Computed values

## AgCu2AuSn2 (space group I4mm)
PBEsol results
E_form: -0.06 eV per atom

## hafnium trichloride (space group No. 162)
rev-vdW-DF2 results
E_form: -1.81 eV per atom
experiment: HfCl3 (phase not stated): formation enthalpy = -778 kJ/mol

## SnZrHf2O8 (space group No. 25)
SevenNet-0 (machine-learned potential) results
E_form: -2.98 eV per atom

## Si2CO6 (space group No. 21)
PBEsol+D3(BJ) results
remark: doubtful: it includes the strain energy of another functional's geometry
E_form: -2.10 eV per atom

## CoGaSn (space group I4mm)
PET-OMat-S (machine-learned potential) results
E_form: 0.08 eV per atom

## ZrHfAl4C5 (space group No. 160)
PBE results
E_form: -0.45 eV per atom

## Ni2Ti2ZrSi3 (space group No. 6)
PBEsol results
E_form: -0.53 eV per atom

## Al2AsP (space group R3m)
PBE results
E_form: -0.55 eV per atom